| Formula | Symmetry | System | Method | Position of the highest filled 4f level by r2SCAN+U [eV] | Position of the lowest empty 4f level by r2SCAN+U [eV] |
|---|---|---|---|---|---|
| hexagonal Rb3Nd3SeS5 | P6_3, #173 | U: 5, valence: 3 | r²SCAN+U, with Nd³⁺ and U = 5 eV | -4.2 | 3.1 |
| Gd3Ga5O12 garnet | - | U: 5, valence: 3 | r²SCAN+U, with Gd³⁺ and U = 5 eV | -4.5 | 7.3 |
| monoclinic Pr2ScGaO6 | P2_1/c, #14 | U: 5, valence: 3 | r²SCAN+U, with Pr³⁺ and U = 5 eV | -1.3 | 4.5 |
| CsTbTeCl2 | Pnma | U: 5, valence: 3 | r²SCAN+U, with Tb³⁺ and U = 5 eV | -3.4 | 2.8 |